Computed values

We ran PBEsol+D3 on chalcopyrite CdSiAs2 (space group I-42d) and found that its volume is 23.1 Å^3/atom. We ran HSE06 on tetragonal PdRhTi4 (space group P4/mmm) ((001) biaxial strain, ε = -3%) and found that its DOS near EF (about ±0.2 eV) is 0.342 states/eV per atom, its E_strain is 11.52 meV per atom and its mean in-plane stress σ∥ (positive = tensile) is -4.799 GPa. We ran LAK on cubic AlWSrBaO6 (space group F-43m) and found that its volume is 12.3 Å^3/atom. When orthorhombic ordered Mg0.25Cd0.75Te (space group Amm2) is calculated with PET-OMat-S (machine-learned potential), the formation enthalpy is -0.57 eV/atom. We ran r2SCAN on monoclinic Al2InP2Sb (space group Cm) and found that its orientationally averaged effective hole mass (harmonic average) is 0.234 mₑ and its highest Γ-point phonon frequency of the simulation cell is 415.9 cm-1. We ran PET-OMat-S (machine-learned potential) on LaPtNiSn (space group R3m) and found that its formation enthalpy is -0.71 eV/atom. When tetragonal CuNi2Ta (space group I-4m2) (constrained to the ZrNi2Cu lattice) is calculated with LDA, the net spin moment is 0.00 μ_B/atom. We ran Stillinger-Weber (force field) on tetragonal Zn2CdSTe2 (space group I-4m2) (ε_[001] = -1.5%, uniaxial) and found that its lowest q = 0 optical phonon frequency ν_opt (minus sign if imaginary) is 71.55 cm-1. When orthorhombic ZnHgCd2Se3S (space group Pmm2) ((001) biaxial strain, ε = +1.2%) is calculated with HSE06, the length of lattice vector a is 4.244 angstrom, the b-axis lattice constant is 8.584 angstrom, the c is 5.881 angstrom, the mass per unit volume is 5.888 g/cm³, the mean nearest-neighbour (NN) spacing is 2.535 angstrom and the minimum first-shell coordination distance d_min of Hg is 2.660 angstrom. When monoclinic Ga2AlPO7 (space group Cm) is calculated with r2SCAN, the lowest q = 0 optical phonon frequency ν_opt (minus sign if imaginary) is 75.53 cm-1, the ⟨ε∞⟩ is 3.056 and the static refractive index n(0) averaged over directions is 1.748. We ran GW (G₀W₀@PBEsol) on orthorhombic Hf2MgCaO6 (space group Imm2) and found that its computed minimum vertical band gap is 5.563 eV. We ran AM05 on rhombohedral InCsS2 (space group R-3m) and found that its volume is 26.9 Å^3/atom. We ran PBEsol on rhombohedral ordered Mg0.8Zn0.2O (space group R-3m) (P = 12 GPa) (remark: without LO-TO splitting) and found that its highest phonon wavenumber at q = 0 (without LO–TO splitting) is 715 cm-1. When B2 PdMn (space group Pm-3m) (under biaxial strain of +2% in the (110) plane, other dimensions fixed) is calculated with LDA (remark: not the ground state), the DOS near EF (about ±0.2 eV) is 0.665 states/eV per atom, the spin polarisation of the electronic states near the Fermi level is -60.36 %, the largest local spin magnetic moment μ_spin is 3.737 μB, the E_strain is 12.81 meV per atom and the mean in-plane stress σ∥ (positive = tensile) is 6.969 GPa. Experimentally, unstrained PdMn (P4/mmm) has an ordered moment of 4.4 μB (for Mn, neutron diffraction). When monoclinic NbTiCN (space group P21/m) is calculated with PBEsol, the incompressibility is 299 GPa. We ran PBEsol on 15R-zinc monosulfide (ε_[1-100] = -4.5%, uniaxial) and found that its lowest q = 0 optical phonon frequency ν_opt (minus sign if imaginary) is 45.92 cm-1, its ⟨ε∞⟩ is 6.083 and its static refractive index n(0) averaged over directions is 2.466. Measurements on unstrained ZnS (cubic, F-43m) find a refractive index of 2.35 (at 633 nm, bulk, mean index). Measurements on unstrained ZnS (zincblende, F-43m) find an electronic permittivity of 5.